compound & space group & system & method & remark & result & experiment \\
\hline
AlN$_{3}$Sc$_{2}$ & P$\bar{3}$m1 & - & DFT (r2SCAN) & - & formation energy per atom -1.9 eV/atom & - \\
Fe$_{23}$O$_{32}$ & P$\bar{4}$m2 & - & r2SCAN+U & - & net spin moment 0.9 μ_B/atom & - \\
Rb3LiGe2Si2 & Pnma & (101) surface & DFT (r2SCAN) & may be polar & surface formation energy 0.3 J m⁻² & - \\
FO$_{4}$PV$_{2}$ & I4$_{1}$/amd & double counting: following, bands: pbesol, kelvin: 600 & PBEsol+DMFT at 600 K & - & relative contribution of one type of magnetic ion to the states at the poorer band edge (DMFT) 87 % & - \\
In$_{5}$Pd$_{6}$ & Immm & - & DFT (r2SCAN) & - & calculated band gap E$_{g}$ 0.0 eV & - \\
O$_{5}$Pd$_{2}$S & P$\bar{1}$ & - & r2SCAN+rVV10 & - & formation energy per atom -0.7 eV/atom & - \\
SrCoMoN3 & Cc & - & DFT (r2SCAN) & - & largest atom-resolved magnetic moment 1.69 μ_B; magnetization 0.00 T; energy advantage of parallel spin alignment over the best alternative arrangement -15 meV per magnetic atom & - \\
tetragonal Pt$_8$ReO$_4$(PO$_4$)(SO$_4$)$_6$ & P$\bar{4}$ & - & hybrid DFT (HSE06) & - & calculated band gap E$_{g}$ 1.2 eV & - \\
GeMgP$_{4}$Sc$_{2}$ & Pc & - & r2SCAN+rVV10 & - & net spin moment 0.0 μ_B/atom & - \\
Sn2Ge & C2/m & (001) surface & DFT (r2SCAN) & - & work function φ 4.2 eV & - \\
Bi$_{2}$Mg$_{3}$ & R$\bar{3}$ & - & DFT (r2SCAN) & - & density 5.16 g/cm³; energy relative to competing phases 40 meV atom⁻¹; E$_{coh}$ 2.22 eV/atom & Bi2Mg3 (P-3m1): density 5.945 g/cm³ (298 K) \\
LuMgTiH7 & P-3 & - & r2SCAN+rVV10 & - & volume per atom 8 Å³ per atom & - \\
TiV5GaAl & Cmmm & - & DFT (r2SCAN) & - & volume per atom 14 Å³ per atom & - \\
CuMgNi$_{2}$O$_{4}$ & C2/m & - & r2SCAN+U & - & largest atom-resolved magnetic moment 1.65 μ_B; magnetization 0.00 T & - \\
Nb$_{2}$S$_{5}$ & C2/m & - & r2SCAN+rVV10 & - & volume per atom 20 Å³ per atom & - \\
B$_{2}$LuRu$_{3}$ & P6/mmm & (20$\bar{2}$1) slab & DFT (r2SCAN) & - & work function φ 4.2 eV & - \\
Mg2Sc2Se5 & P2/m & - & r2SCAN+rVV10 & - & formation energy per atom -1.7 eV/atom & - \\
Fe$_{3}$Zn & Fm$\bar{3}$m & - & DFT (r2SCAN) & - & volume per atom 12 Å³ per atom & - \\
MnRu3 & P63/mmc & (0001) surface & DFT (r2SCAN) & - & surface formation energy 2.4 J m⁻² & - \\
BaHfN$_{2}$ & P4/nmm & - & DFT (r2SCAN) & - & net spin moment 0.0 μ_B/atom & - \\
CoCu$_{4}$K$_{2}$NiS$_{5}$ & I$\bar{4}$m2 & - & DFT (r2SCAN) & - & density 4.42 g/cm³; energy relative to competing phases 35 meV atom⁻¹; E$_{coh}$ 3.80 eV/atom; DOS at the Fermi level 0.33 per eV per atom & - \\
Ge$_{2}$TaV & C2/c & - & DFT (r2SCAN) & - & density 9.97 g/cm³; energy relative to competing phases 29 meV atom⁻¹; E$_{coh}$ 5.42 eV/atom; DOS at the Fermi level 0.45 per eV per atom & - \\
YIF8 & P1 & - & r2SCAN+rVV10 & - & net spin moment 0.0 μ_B/atom & - \\
VS & P63/mmc & (21-30) surface & DFT (r2SCAN) & - & surface formation energy 1.4 J m⁻² & - \\
GaGeSb & P$\bar{3}$m1 & - & r2SCAN+rVV10 & - & elastic shear modulus 36 GPa; Young's modulus (Y) 90 GPa & - \\
As$_{4}$Ba$_{2}$Fe$_{3}$K$_{2}$P$_{4}$Ru$_{5}$ & Cmm2 & double counting: fixed, bands: r2scan, kelvin: 600 & r2SCAN+DMFT at 600 K with a fixed double counting & - & magnetic-ion share of the DMFT DOS at the gap edge where that share is smaller (0 if gapless or if a wide band sets the gap) 0.00 % & - \\
NiIn3O6 & P-31m & - & r2SCAN+U & - & density 6.31 g/cm³; energy relative to competing phases 156 meV atom⁻¹ & - \\
N$_{2}$Nb$_{5}$ & P$\bar{1}$ & - & DFT (r2SCAN) & - & formation energy per atom -0.9 eV/atom & - \\
CrFe$_{5}$N$_{2}$Ti$_{6}$ & R$\bar{3}$m & - & DFT (r2SCAN) & - & net spin moment 0.5 μ_B/atom & - \\
CsCu$_{4}$F$_{12}$Rb & I$\bar{4}$m2 & (100) slab & r2SCAN+rVV10 & - & work function φ 7.2 eV & - \\
Co$_{2}$CuLuO$_{4}$ & P$\bar{3}$m1 & - & r2SCAN+U & - & B$_{0}$ 137 GPa & - \\
HfNb5C4 & C2/m & (100) surface & DFT (r2SCAN) & - & surface formation energy 2.3 J m⁻² & - \\